formula & case & functional & remark & result \\
\hline
missing oxygen atom in amorphous In-Ga oxide with an In-to-Ga atomic ratio of 1:5 & - & HISS & a learned potential made the glass; not checked against measurements & standard deviation over samples of the transition level (+2/0, between each charge's most stable site) 0.15 eV \\
rearranged form of bare β-Ga2O3(010), after replacing 10.2 O per nm² by S & reaction O(surface) + 1/2 S2(g) → S(surface) + 1/2 O2(g), 1.37 nm² cell & r²SCAN+rVV10 & not checked against measurements; a rebuilt layer, which a real surface needn't reach & mean reaction energy (from zero up to this coverage) 1.12 eV \\